vdW-DF gives NbWS3Se [P3m1] a Voigt–Reuss–Hill shear modulus of 22.70 GPa, a Young's modulus (Voigt–Reuss–Hill average) of 57.63 GPa, a C11 of 166.4 GPa, a C12 of 52.10 GPa, a C13 of 6.75 GPa and a C33 of 33.47 GPa.
SevenNet-l3i5 (machine-learned potential) predicts that a CaSO4(110) slab [F-43m, No. 216] (film 6.0 angstroms in thickness) has a surface formation energy of 0.20 J m-2.
PW91 predicts that the (100) surface of Pb5Se3Te2 [C2/m] (19.4 Å film) (remark: doubtful: it includes the strain energy of another functional's geometry) has a surface formation energy of 0.35 J m-2.
HSE predicts that an AgCu2Cl3(100) slab [I-4m2, No. 119] (film 5.7 angstroms in thickness) has an E_vac − E_CBM of 3.51 eV.
GGA-PBEsol predicts that boron substituting for carbon in TaNbCN [P3m1, No. 156] (1 out of 9) has an electronic DOS in a window of about ±0.4 eV centered on the Fermi energy of 0.385 states/eV per atom.
r²SCAN gives the (110) surface of MoGeSi [C2/m] (9.0 Å film) (remark: doubtful: it includes the strain energy of another functional's geometry) a surface formation energy of 1.96 J m-2.
GGA-PBE predicts that a Ga3AlAs2Bi2(010) slab [Cm, No. 8] (film 8.6 angstroms in thickness) has a mean distance to the closest neighbouring atom of 2.559 angstrom, an extent of the slab's atomic coordinates along the surface normal of 7.333 angstrom and a minimum atomic pair distance r_min of 2.472 angstrom.
When bulk KCl (rocksalt, Fm-3m) is measured, the band gap is 8.4 eV. PBE0@PBE predicts that a B2 KCl(110) slab [Pm-3m, No. 221] (film 13.2 angstroms in thickness) has a calculated direct gap E_g,dir of 6.270 eV.